crystal & case & functional & remark & result \\
\hline
low quartz (silica) & S–B complex (S$_{\mathrm{O}}$–B$_{\mathrm{Si}}$), charge -1, C1 symmetry, local vibrational mode: the highest of 2, in a phonon gap & r2SCAN & its lab check passed, but had no case like this & harmonic wavenumber 931 1/cm; harmonic vibrational frequency with the defect's ¹¹B replaced by ¹⁰B 952 1/cm \\
Si(110) with a full monolayer of H in on-top sites & band of the Si-H stretch of SiH bonded to three Si (the lower in wavenumber of 2 such; one mode per cell) at the reacting site after the step Si-H* + SiMe3(NMe2) → Si-SiMe3* + HNMe2, in-plane cell area of 1.3 nm² & r²SCAN+rVV10 & the product may have lower forms & harmonic wavenumber 2172 1/cm; anharmonic wavenumber estimated from a Morse potential 2094 1/cm; ω$_{harm}$ (D in place of H) 1561 1/cm \\